Simulation summary

Within r²SCAN+rVV10, MoCl5 adsorbed on a full inhibitor layer of CF3C2H4SH (bound by CF3C2H4SH → C3H4SF3* + ½ H2; 5.9 per nm²) on bare Mo(110) (1.54 nm² cell) is found to have a minimum Cl(molecule)–F(inhibitor) distance of 3.17 Å, a precursor Mo height above the top non-hydrogen atom of the undisturbed layer of 3.0 Å and a Q<sub>Bader</sub>(adsorbate) of -0.21 e.